Relaxed structures from a DFT study of C2H5 adsorbed on Rh(111) precovered with 2.5 Me-amd per nm²

They can include metastable forms and reference structures, such as a clean host or a free molecule. Learned potentials proposed many of the starting structures, and made any amorphous part.

A slab (C18H41N8Rh100), relaxed in rev-vdW-DF2 with the first 50 atoms held:
167
Lattice="13.4753 0 0 -6.7377 11.67 0 0 0 25" pbc="T T F"
Rh 0 1.556 6
Rh 2.695 1.556 6
Rh 5.39 1.556 6
Rh 8.085 1.556 6
Rh 10.78 1.556 6
Rh -1.347 3.89 6
Rh 1.348 3.89 6
Rh 4.043 3.89 6
Rh 6.738 3.89 6
Rh 9.433 3.89 6
Rh -2.695 6.224 6
Rh 0 6.224 6
Rh 2.695 6.224 6
Rh 5.39 6.224 6
Rh 8.085 6.224 6
Rh -4.043 8.558 6
Rh -1.347 8.558 6
Rh 1.348 8.558 6
Rh 4.043 8.558 6
Rh 6.738 8.558 6
Rh -5.39 10.892 6
Rh -2.695 10.892 6
Rh 0 10.892 6
Rh 2.695 10.892 6
Rh 5.39 10.892 6
Rh 1.348 0.778 8.2
Rh 4.043 0.778 8.2
Rh 6.738 0.778 8.2
Rh 9.433 0.778 8.2
Rh 12.128 0.778 8.2
Rh 0 3.112 8.2
Rh 2.695 3.112 8.2
Rh 5.39 3.112 8.2
Rh 8.085 3.112 8.2
Rh 10.78 3.112 8.2
Rh -1.347 5.446 8.2
Rh 1.348 5.446 8.2
Rh 4.043 5.446 8.2
Rh 6.738 5.446 8.2
Rh 9.433 5.446 8.2
Rh -2.695 7.78 8.2
Rh 0 7.78 8.2
Rh 2.695 7.78 8.2
Rh 5.39 7.78 8.2
Rh 8.085 7.78 8.2
Rh -4.043 10.114 8.2
Rh -1.347 10.114 8.2
Rh 1.348 10.114 8.2
Rh 4.043 10.114 8.2
Rh 6.738 10.114 8.2
Rh 5.388 0 10.341
Rh 1.349 6.999 10.341
Rh 6.738 7 10.343
Rh 2.69 0.009 10.361
Rh 8.089 0.008 10.375
Rh -1.344 2.35 10.372
Rh 1.356 2.345 10.4
Rh 4.033 2.33 10.364
Rh 6.732 2.33 10.374
Rh 9.419 2.322 10.37
Rh -2.685 4.664 10.374
Rh 0.003 4.666 10.375
Rh 2.686 4.658 10.381
Rh 5.398 4.653 10.384
Rh 8.075 4.659 10.373
Rh -4.04 7.011 10.374
Rh -1.345 7.014 10.375
Rh 4.045 7.014 10.379
Rh -5.377 9.33 10.374
Rh -2.696 9.338 10.372
Rh -0.012 9.33 10.376
Rh 2.708 9.328 10.372
Rh 5.394 9.337 10.373
Rh 4.06 11.664 10.365
Rh 6.73 11.668 10.374
Rh 0.003 1.533 12.503
Rh 5.373 1.544 12.505
Rh 10.777 1.553 12.496
Rh 4.037 3.885 12.519
Rh 9.446 3.903 12.5
Rh -2.696 6.205 12.508
Rh 0.008 6.242 12.503
Rh 2.696 6.235 12.507
Rh 5.391 6.218 12.51
Rh 8.086 6.222 12.512
Rh 6.749 8.536 12.499
Rh 1.345 8.559 12.506
Rh -5.386 10.883 12.503
Rh -2.683 10.901 12.496
Rh -0.009 10.894 12.51
Rh 2.671 10.9 12.5
Rh 8.08 1.562 12.64
Rh -1.345 3.884 12.634
Rh -4.036 8.543 12.641
Rh -1.353 8.552 12.647
Rh 5.386 10.893 12.638
Rh 2.714 1.516 12.683
Rh 1.341 3.896 12.664
Rh 6.743 3.888 12.656
Rh 4.048 8.573 12.656
C 2.67 1.016 14.729
N 7.994 1.69 14.682
N 6.883 3.742 14.697
N -1.219 3.913 14.676
N 1.108 4.085 14.705
N -1.549 8.521 14.687
N -3.881 8.593 14.681
N 4.147 8.771 14.694
N 5.286 10.806 14.682
H 2.237 0 14.815
H 12.766 1.093 14.755
H 10.23 3.407 14.789
H 6.174 5.704 14.806
H 2.91 7.101 14.805
H 0.494 8.105 14.804
H 7.517 8.367 14.793
H 2.484 11.668 14.787
H 3.19 4.061 14.861
H 4.698 0.305 15.127
H 1.928 1.723 15.13
H 4.496 2.055 15.348
C 7.387 2.683 15.341
C -0.073 4.114 15.334
C -2.714 8.635 15.333
C 4.757 9.771 15.341
C 12.56 0.257 15.447
C 11.006 3.865 15.426
C 8.571 0.594 15.45
C 3.995 1.082 15.479
C 2.317 4.249 15.506
C 6.359 4.854 15.483
C 3.523 7.717 15.482
C -0.32 8.441 15.468
C 8.359 8.628 15.457
H 10.646 4.876 15.703
H 1.057 11.58 15.847
H 0.038 0.01 15.95
H 2.417 5.274 15.904
H -0.019 9.424 15.879
H -5.324 9.635 15.868
H 5.397 4.607 15.972
H 4.268 7.046 15.952
H 11.84 0.627 16.201
H 9.194 0.955 16.29
H 11.09 3.246 16.339
H 7.076 5.194 16.254
H -0.397 7.712 16.297
H 8.367 7.897 16.286
H 2.858 8.119 16.27
H 2.361 3.539 16.352
H 3.842 0.925 16.568
C 7.277 2.599 16.849
C -0.11 4.383 16.825
C -2.715 8.816 16.837
C 4.837 9.725 16.853
H -1.056 4.849 17.121
H 0.705 5.054 17.123
H 7.103 1.564 17.167
H 6.45 3.209 17.227
H 4.973 8.696 17.206
H -1.799 9.312 17.177
H -3.567 9.426 17.157
H 5.671 10.325 17.23
H 8.204 2.947 17.336
H 3.91 10.112 17.311
H 0.003 3.45 17.402
H -2.785 7.845 17.357

A slab (C18H41N8Rh100), relaxed in rev-vdW-DF2 with the first 50 atoms held:
167
Lattice="13.4753 0 0 -6.7377 11.67 0 0 0 25" pbc="T T F"
Rh 0 1.556 6
Rh 2.695 1.556 6
Rh 5.39 1.556 6
Rh 8.085 1.556 6
Rh 10.78 1.556 6
Rh -1.347 3.89 6
Rh 1.348 3.89 6
Rh 4.043 3.89 6
Rh 6.738 3.89 6
Rh 9.433 3.89 6
Rh -2.695 6.224 6
Rh 0 6.224 6
Rh 2.695 6.224 6
Rh 5.39 6.224 6
Rh 8.085 6.224 6
Rh -4.043 8.558 6
Rh -1.347 8.558 6
Rh 1.348 8.558 6
Rh 4.043 8.558 6
Rh 6.738 8.558 6
Rh -5.39 10.892 6
Rh -2.695 10.892 6
Rh 0 10.892 6
Rh 2.695 10.892 6
Rh 5.39 10.892 6
Rh 1.348 0.778 8.2
Rh 4.043 0.778 8.2
Rh 6.738 0.778 8.2
Rh 9.433 0.778 8.2
Rh 12.128 0.778 8.2
Rh 0 3.112 8.2
Rh 2.695 3.112 8.2
Rh 5.39 3.112 8.2
Rh 8.085 3.112 8.2
Rh 10.78 3.112 8.2
Rh -1.347 5.446 8.2
Rh 1.348 5.446 8.2
Rh 4.043 5.446 8.2
Rh 6.738 5.446 8.2
Rh 9.433 5.446 8.2
Rh -2.695 7.78 8.2
Rh 0 7.78 8.2
Rh 2.695 7.78 8.2
Rh 5.39 7.78 8.2
Rh 8.085 7.78 8.2
Rh -4.043 10.114 8.2
Rh -1.347 10.114 8.2
Rh 1.348 10.114 8.2
Rh 4.043 10.114 8.2
Rh 6.738 10.114 8.2
Rh 9.434 2.331 10.342
Rh -1.346 7.003 10.341
Rh 6.737 6.999 10.343
Rh 0 0.01 10.38
Rh 1.335 2.323 10.369
Rh 4.04 2.35 10.368
Rh 6.737 2.344 10.373
Rh 12.126 2.328 10.372
Rh -2.683 4.657 10.377
Rh -0.01 4.66 10.375
Rh 2.702 4.663 10.376
Rh 5.391 4.675 10.381
Rh 8.073 4.662 10.381
Rh -4.04 7.013 10.379
Rh 1.353 7.018 10.377
Rh 4.042 7.01 10.361
Rh -5.376 9.329 10.371
Rh -2.692 9.336 10.372
Rh 0.015 9.327 10.368
Rh 2.706 9.331 10.405
Rh 5.385 9.336 10.36
Rh -4.025 11.664 10.367
Rh -1.354 11.664 10.376
Rh 1.359 11.657 10.369
Rh 4.03 11.657 10.377
Rh 5.389 1.536 12.503
Rh 8.084 1.55 12.505
Rh 10.759 1.548 12.504
Rh 2.695 1.556 12.498
Rh 1.363 3.901 12.502
Rh 9.431 3.883 12.506
Rh -2.688 6.219 12.507
Rh 0.001 6.224 12.509
Rh 2.681 6.217 12.502
Rh 5.402 6.234 12.519
Rh 8.093 6.223 12.512
Rh -1.339 8.541 12.497
Rh 6.756 8.567 12.497
Rh -5.411 10.899 12.502
Rh -0.018 10.9 12.501
Rh 5.388 10.886 12.514
Rh -0.001 1.557 12.64
Rh 4.049 3.883 12.64
Rh 1.343 8.563 12.648
Rh -2.704 10.887 12.64
Rh 2.688 10.886 12.648
Rh -1.34 3.88 12.657
Rh 6.736 3.879 12.651
Rh 4.098 8.517 12.652
Rh -4.035 8.561 12.657
H 4.97 6.825 14.619
C 4.489 7.839 14.615
N -0.052 1.695 14.684
N -1.244 3.7 14.698
N 4.2 3.904 14.681
N 6.533 3.86 14.693
N -3.924 8.726 14.698
N 1.263 8.838 14.686
N -2.759 10.747 14.682
N 2.493 10.821 14.689
H 1.269 0.071 14.768
H 4.703 1.038 14.794
H 10.107 1.053 14.76
H 8.587 3.499 14.811
H 2.127 3.637 14.797
H -2.096 5.603 14.813
H 8.276 7.076 14.835
H -0.061 7.224 14.771
H 3.479 7.696 15.034
H 6.353 8.895 15.044
C -0.69 2.667 15.344
C 5.364 3.961 15.336
C -3.259 9.695 15.338
C 1.869 9.835 15.341
C 4.618 0.147 15.441
C 2.961 3.951 15.448
C 9.775 0.265 15.46
C 0.625 0.653 15.451
C 7.76 3.793 15.479
C -1.849 4.767 15.488
C 8.95 7.657 15.488
C 0.544 7.833 15.462
C 5.332 8.787 15.455
H 4.891 9.794 15.482
H 2.729 4.974 15.805
H -1.093 11.548 15.76
H 8.029 4.771 15.923
H -3.769 6.954 15.886
H 6.652 11.611 15.912
H 10.684 4.45 15.973
H 1.231 7.141 15.991
H 9.02 0.716 16.13
H 3.92 11.643 16.061
H 1.278 1.073 16.239
H -0.145 8.283 16.199
H 4.026 0.441 16.328
H 7.697 3.038 16.285
H 2.981 3.264 16.315
H -1.162 5.153 16.264
H 8.347 8.047 16.328
H 5.429 8.421 16.499
C 5.352 4.146 16.84
C -3.074 9.596 16.839
C -0.78 2.607 16.854
C 1.841 9.848 16.855
H 4.518 4.789 17.145
H -0.738 1.574 17.215
H -1.716 3.053 17.212
H 6.28 4.607 17.193
H -3.001 8.55 17.157
H -2.162 10.111 17.16
H 0.934 10.353 17.23
H 0.051 3.16 17.323
H 1.844 8.829 17.259
H 2.708 10.376 17.266
H 5.236 3.18 17.361
H -3.924 10.049 17.378

A slab (C18H41N8Rh100), relaxed in rev-vdW-DF2 with the first 50 atoms held:
167
Lattice="13.4753 0 0 -6.7377 11.67 0 0 0 25" pbc="T T F"
Rh 0 1.556 6
Rh 2.695 1.556 6
Rh 5.39 1.556 6
Rh 8.085 1.556 6
Rh 10.78 1.556 6
Rh -1.347 3.89 6
Rh 1.348 3.89 6
Rh 4.043 3.89 6
Rh 6.738 3.89 6
Rh 9.433 3.89 6
Rh -2.695 6.224 6
Rh 0 6.224 6
Rh 2.695 6.224 6
Rh 5.39 6.224 6
Rh 8.085 6.224 6
Rh -4.043 8.558 6
Rh -1.347 8.558 6
Rh 1.348 8.558 6
Rh 4.043 8.558 6
Rh 6.738 8.558 6
Rh -5.39 10.892 6
Rh -2.695 10.892 6
Rh 0 10.892 6
Rh 2.695 10.892 6
Rh 5.39 10.892 6
Rh 1.348 0.778 8.2
Rh 4.043 0.778 8.2
Rh 6.738 0.778 8.2
Rh 9.433 0.778 8.2
Rh 12.128 0.778 8.2
Rh 0 3.112 8.2
Rh 2.695 3.112 8.2
Rh 5.39 3.112 8.2
Rh 8.085 3.112 8.2
Rh 10.78 3.112 8.2
Rh -1.347 5.446 8.2
Rh 1.348 5.446 8.2
Rh 4.043 5.446 8.2
Rh 6.738 5.446 8.2
Rh 9.433 5.446 8.2
Rh -2.695 7.78 8.2
Rh 0 7.78 8.2
Rh 2.695 7.78 8.2
Rh 5.39 7.78 8.2
Rh 8.085 7.78 8.2
Rh -4.043 10.114 8.2
Rh -1.347 10.114 8.2
Rh 1.348 10.114 8.2
Rh 4.043 10.114 8.2
Rh 6.738 10.114 8.2
Rh 9.434 2.33 10.343
Rh -1.345 7.004 10.341
Rh 6.738 7 10.342
Rh 0 0.01 10.38
Rh 1.334 2.323 10.369
Rh 6.737 2.345 10.376
Rh 12.125 2.327 10.373
Rh 4.04 2.35 10.368
Rh -2.683 4.657 10.378
Rh -0.01 4.661 10.375
Rh 2.703 4.663 10.376
Rh 5.391 4.674 10.378
Rh 8.074 4.662 10.381
Rh -4.04 7.014 10.379
Rh 1.353 7.016 10.374
Rh 4.043 7.011 10.362
Rh -5.377 9.33 10.371
Rh -2.692 9.337 10.373
Rh 0.014 9.327 10.367
Rh 2.706 9.33 10.409
Rh 5.385 9.336 10.361
Rh -4.026 11.665 10.366
Rh -1.355 11.665 10.374
Rh 1.359 11.658 10.369
Rh 4.03 11.657 10.376
Rh 5.389 1.537 12.504
Rh 10.758 1.549 12.505
Rh 2.694 1.557 12.498
Rh 8.085 1.551 12.508
Rh 1.364 3.902 12.502
Rh 9.431 3.883 12.508
Rh -2.688 6.22 12.507
Rh 0.001 6.223 12.509
Rh 2.686 6.221 12.502
Rh 5.404 6.235 12.512
Rh 8.092 6.224 12.511
Rh -1.34 8.54 12.498
Rh 6.753 8.564 12.499
Rh -5.412 10.899 12.502
Rh -0.02 10.902 12.498
Rh 5.387 10.888 12.512
Rh -0.001 1.56 12.642
Rh 4.05 3.885 12.64
Rh 1.34 8.564 12.643
Rh -2.704 10.889 12.641
Rh 2.683 10.883 12.647
Rh -1.341 3.882 12.655
Rh 6.736 3.88 12.652
Rh 4.1 8.519 12.662
Rh -4.035 8.563 12.657
N -0.054 1.7 14.687
N -1.23 3.716 14.697
N 4.198 3.922 14.68
N 6.531 3.885 14.694
H 4.913 6.907 14.687
C 4.466 7.93 14.657
N -3.933 8.736 14.699
N 1.241 8.824 14.679
N -2.775 10.761 14.683
N 2.468 10.806 14.685
H 1.244 0.06 14.77
H 4.673 1.058 14.786
H 8.586 3.536 14.824
H 2.129 3.636 14.8
H -2.044 5.636 14.812
H 0.491 6.881 14.84
H 8.277 7.078 14.832
H 10.557 0.723 14.854
H 6.36 8.948 15.046
H 3.449 7.844 15.072
C -0.683 2.68 15.344
C 5.362 3.996 15.335
C -3.283 9.714 15.341
C 1.721 9.896 15.318
C 4.576 0.176 15.444
C 2.957 3.979 15.444
C 0.518 7.809 15.437
H 4.923 9.908 15.443
C 9.764 0.243 15.454
C 0.62 0.658 15.456
C 7.757 3.845 15.483
C -1.826 4.789 15.485
C 8.942 7.666 15.489
C 5.335 8.888 15.456
H -0.534 8.1 15.632
H 9.008 1.02 15.677
H 2.714 5.01 15.769
H -1.144 11.588 15.795
H 8.022 4.836 15.9
H -3.776 6.969 15.895
H 6.645 11.633 15.938
H 10.693 4.486 15.952
H 1.292 1.08 16.227
H 3.959 0.48 16.309
H 7.696 3.115 16.311
H 2.983 3.318 16.33
H -1.144 5.156 16.275
H 8.329 8.054 16.322
H 1.013 7.571 16.396
H 3.483 11.574 16.402
H 5.42 8.563 16.515
C 5.349 4.213 16.834
C -3.127 9.63 16.846
C 1.414 10.09 16.789
C -0.776 2.626 16.855
H 1.314 11.156 17.027
H 4.503 4.844 17.128
H 0.479 9.592 17.069
H -0.714 1.596 17.223
H -1.722 3.055 17.206
H 6.268 4.704 17.172
H -3.033 8.588 17.173
H -2.238 10.173 17.185
H 0.042 3.201 17.323
H 5.259 3.257 17.378
H 2.219 9.681 17.424
H -4.002 10.061 17.363

A slab (C18H41N8Rh100), relaxed in rev-vdW-DF2 with the first 50 atoms held:
167
Lattice="13.4753 0 0 -6.7377 11.67 0 0 0 25" pbc="T T F"
Rh 0 1.556 6
Rh 2.695 1.556 6
Rh 5.39 1.556 6
Rh 8.085 1.556 6
Rh 10.78 1.556 6
Rh -1.347 3.89 6
Rh 1.348 3.89 6
Rh 4.043 3.89 6
Rh 6.738 3.89 6
Rh 9.433 3.89 6
Rh -2.695 6.224 6
Rh 0 6.224 6
Rh 2.695 6.224 6
Rh 5.39 6.224 6
Rh 8.085 6.224 6
Rh -4.043 8.558 6
Rh -1.347 8.558 6
Rh 1.348 8.558 6
Rh 4.043 8.558 6
Rh 6.738 8.558 6
Rh -5.39 10.892 6
Rh -2.695 10.892 6
Rh 0 10.892 6
Rh 2.695 10.892 6
Rh 5.39 10.892 6
Rh 1.348 0.778 8.2
Rh 4.043 0.778 8.2
Rh 6.738 0.778 8.2
Rh 9.433 0.778 8.2
Rh 12.128 0.778 8.2
Rh 0 3.112 8.2
Rh 2.695 3.112 8.2
Rh 5.39 3.112 8.2
Rh 8.085 3.112 8.2
Rh 10.78 3.112 8.2
Rh -1.347 5.446 8.2
Rh 1.348 5.446 8.2
Rh 4.043 5.446 8.2
Rh 6.738 5.446 8.2
Rh 9.433 5.446 8.2
Rh -2.695 7.78 8.2
Rh 0 7.78 8.2
Rh 2.695 7.78 8.2
Rh 5.39 7.78 8.2
Rh 8.085 7.78 8.2
Rh -4.043 10.114 8.2
Rh -1.347 10.114 8.2
Rh 1.348 10.114 8.2
Rh 4.043 10.114 8.2
Rh 6.738 10.114 8.2
Rh 10.784 0 10.341
Rh 8.088 4.668 10.343
Rh 1.346 7.005 10.338
Rh 0.006 0.012 10.37
Rh 2.697 0.017 10.366
Rh -1.325 2.329 10.383
Rh 1.351 2.346 10.409
Rh 4.031 2.328 10.38
Rh 6.75 2.327 10.372
Rh 9.425 2.325 10.38
Rh -2.689 4.673 10.381
Rh 0.011 4.66 10.363
Rh 2.687 4.664 10.367
Rh 5.381 4.675 10.378
Rh -1.359 6.991 10.379
Rh 4.042 6.997 10.377
Rh 6.728 6.991 10.37
Rh 9.433 6.998 10.374
Rh -5.382 9.329 10.369
Rh -2.711 9.33 10.371
Rh 2.71 9.33 10.368
Rh 5.383 9.329 10.372
Rh -0.004 9.351 10.373
Rh -1.335 11.66 10.367
Rh 1.349 11.667 10.374
Rh 5.375 1.573 12.5
Rh 10.786 1.552 12.509
Rh -1.348 3.886 12.513
Rh 4.038 3.894 12.515
Rh 6.736 3.891 12.508
Rh 9.427 3.887 12.511
Rh -0.002 6.239 12.504
Rh 2.683 6.234 12.504
Rh 8.074 6.202 12.505
Rh -1.327 8.569 12.505
Rh 1.35 8.559 12.494
Rh 6.754 8.564 12.499
Rh -5.391 10.863 12.493
Rh -2.696 10.888 12.499
Rh 2.72 10.889 12.496
Rh 5.393 10.889 12.508
Rh 2.692 1.546 12.635
Rh -2.698 6.228 12.649
Rh 5.398 6.233 12.643
Rh -4.03 8.546 12.643
Rh 4.061 8.555 12.643
Rh 0.003 10.898 12.642
Rh 0.008 1.543 12.657
Rh 8.081 1.55 12.656
Rh 1.352 3.974 12.699
H 4.638 1.133 14.741
N 0.224 1.307 14.688
N 2.556 1.34 14.674
N 7.972 1.384 14.697
N -2.814 6.368 14.693
N 5.367 6.418 14.683
N -3.994 8.381 14.685
N 4.161 8.413 14.683
N 0.088 11.022 14.685
H 11.633 1.014 14.805
H 8.719 3.332 14.824
C 1.416 4.346 14.772
H -1.998 4.447 14.793
H 6.157 4.489 14.828
H -1.226 9.399 14.793
H -5.279 10.03 14.776
H 2.777 9.973 14.81
H 2.391 6.305 14.913
H 0.616 6.382 14.991
H 0.511 3.839 15.143
H 2.305 3.783 15.092
C 7.466 0.326 15.341
C 1.395 1.325 15.337
C 1.492 5.772 15.286
C -3.375 7.394 15.342
C 4.859 7.472 15.329
C 3.803 1.352 15.429
C 6.073 5.397 15.449
C -0.519 9.937 15.449
C 12.475 1.246 15.477
C 8.566 2.461 15.482
C -2.248 5.276 15.478
C -4.648 9.433 15.456
C 3.497 9.453 15.463
H 7.104 5.709 15.713
H 0.229 9.197 15.796
H 4.206 10.215 15.841
H 9.557 2.185 15.892
H 4.005 2.344 15.883
H -3.92 10.124 15.923
H -1.225 2.214 15.969
H -1.317 5.565 15.999
H 3.825 0.583 16.222
H 10.509 4.884 16.222
H 8.165 9.023 16.242
H 12.513 0.458 16.252
H 7.911 2.781 16.314
H 2.933 9.031 16.315
H -1.091 10.307 16.319
H 5.53 5.118 16.371
H 1.549 5.789 16.397
C 7.625 0.233 16.845
C 5.079 7.604 16.821
C 1.39 1.338 16.851
C -3.304 7.435 16.855
H 6.054 7.192 17.109
H 5.051 8.654 17.134
H 8.559 0.706 17.171
H 0.56 1.946 17.23
H -2.385 6.963 17.22
H -3.327 8.465 17.227
H 0.904 10.859 17.177
H 1.27 0.32 17.259
H 2.318 1.756 17.253
H 9.32 6.897 17.306
H 6.795 0.739 17.368
H 4.305 7.061 17.39
